With revPBE, we obtain for Ir₆NbW (space group P6̄m2) (uniaxial strain ∥ [0001]: +2%) a density of states N(E) averaged over approximately EF ± 0.2 eV of 0.473 states/eV per atom.